Simulation summary

Fe₂SbSe (P6̄m2) was studied in DFT-r2SCAN (remark: doubtful: it includes the strain energy of another functional's geometry), where its formation energy per atom equals 0.15 eV per atom.
TiTaN2 (P-6m2) was studied in DFT-PBE, where its formation energy per atom equals -1.38 eV per atom.
When W2N (Fm-3m) is measured, the formation enthalpy is -17 kcal/mol (298 K). W2N (R-3m) was studied in r2SCAN+rVV10, where its formation energy per atom equals -0.18 eV per atom.
Within DFT-PBEsol, MnFeC₂O₆ (R3̄) (1 + 1 superlattice) (remark: not the ground state) is found to have a formation energy per atom of -1.32 eV per atom.
Within DFT-PBE, HfTaNbC₃ (P3m1) (remark: doubtful: it includes the strain energy of another functional's geometry) is found to have a formation energy per atom of -0.79 eV per atom.
Cd2TeSe (P63mc) was studied in DFT-r2SCAN, where its formation energy per atom equals -0.64 eV per atom.
In₄Al₂PNSb₄ (P4̄m2) (1 + 1 superlattice) was studied in PBE+SOC (remark: doubtful: it includes the strain energy of another functional's geometry), where its formation energy per atom equals 0.03 eV per atom.
Within PET-OMAD-S (machine-learned potential), ScInN₂ (P3m1) (3 + 3 superlattice) is found to have a formation energy per atom of -0.91 eV per atom.
Within PET-OMat-S (machine-learned potential), Hf₂Zr₂CN₃ (C2/m) (2 + 2 superlattice) is found to have a formation energy per atom of -1.64 eV per atom.
Within SevenNet-l3i5 (machine-learned potential), LiAlS2 (P3m1) is found to have a formation energy per atom of -1.15 eV per atom.
Within LAK, Si₆GeCSn₄ (Pm) (1 + 1 superlattice) (remark: doubtful: it includes the strain energy of another functional's geometry) is found to have a formation energy per atom of 0.37 eV per atom.
IrCu₃ (R3̄m) was studied in PET-OMat-S (machine-learned potential), where its formation energy per atom equals 0.05 eV per atom.
Within DFT-PBE, Pd₃CoS₂Te₂ (P3m1) is found to have a formation energy per atom of -0.17 eV per atom.
Within DFT-PBE, Fe₄CoCuNi₂ (P4/mmm) (2 + 2 superlattice) is found to have a formation energy per atom of 0.02 eV per atom.
An atomically thin sheet of ZrAsBr was studied in PBE+D3(BJ), where its formation energy per atom equals -0.90 eV per atom.
Within WC, TaNbSb4 (P2/c) (2 + 2 superlattice) is found to have a formation energy per atom of -0.20 eV per atom.